Within unimolecular rate theory on PBE0-D3(BJ), gaseous MoOF2 (10 Pa in 100 Pa of N2) (remark: the same calculation in ωB97M-V missed its lab check on main-group rates) is found to have a log10(k_max / s⁻¹) for total one-step unimolecular decomposition at 100 °C, with k_max an upper bound of -59.4, a log10(k_max / s⁻¹) for total one-step unimolecular decomposition at 200 °C, with k_max an upper bound of -44.1, a log10(k_max / s⁻¹) for total one-step unimolecular decomposition at 300 °C, with k_max an upper bound of -34.2 and a log10(k_max / s⁻¹) for total one-step unimolecular decomposition at 400 °C, with k_max an upper bound of -27.3.